Calculated properties

CSi7 in No. 156 by LDA → computed band gap 0.0 eV
B3 zinc oxide by PBE+D3(BJ) → computed band gap 0.7 eV; vs measured: band gap = 3.27 eV (zinc blende)
BePbSnSe3 in No. 156 by GGA-PBEsol → computed band gap 0.0 eV
chalcopyrite Ga0.5Al0.5As by vdW-DF-cx → computed band gap 1.3 eV
fluorite-type strontium chloride, -3% [111] uniaxial strain by HSE06@PBE → computed band gap 6.7 eV; vs measured: unstrained SrCl2 (Fm-3m): band gap = 7.5 eV
rock-salt barium telluride in No. 225, [001] axis strained by +1.5%, remaining dimensions unchanged by PBE0@PBE → computed band gap 2.9 eV
B1 cesium hydride by GW (G0W0 from PBE) → computed band gap 4.2 eV; vs measured: band gap = 4.4 eV (at zero pressure)
zinc-blende aluminum phosphide, -1% [111] uniaxial strain by B3LYP → computed band gap 2.9 eV; vs measured: unstrained AlP (F-43m): band gap = 2.49 eV
rutile magnesium fluoride in No. 136, at 6 GPa by GGA-PBE → computed band gap 6.9 eV; vs measured: MgF2 (P42/mnm) at ambient pressure: optical gap = 11.8 eV (single crystal)
Al2Pt in No. 139 by rVV10 → computed band gap 0.0 eV; vs measured: Al2Pt (Fm-3m): band gap = 0 eV (a metal, no gap)
antifluorite Na2Se in Fm-3m by GGA-PBE → computed band gap 2.0 eV
ordered Ge0.25Si0.75 in No. 156, -1.5% [0001] uniaxial strain by HSE06@PBE → computed band gap 0.9 eV